Computed values

r²SCAN+rVV10 run on freestanding (100)-oriented monoclinic Hf0.5Zr0.5O2 (P21/c) thin film with a thickness of 3 cation layers, clean surfaces, Hf and Zr occupying alternate lattice planes (remark: not checked against measurements; it may have no barrier to the lower form; only metastable) finished: surface excess stress parallel to the cell edge of length 5.21 Å (positive values indicate tension) = 1.98 N/m, diagonal component of the surface stress tensor perpendicular to the 5.21 Å lattice vector (tension taken as positive) = -1.51 N/m, shear surface stress along the 5.21 Å cell edge (absolute value) = 0.09 N/m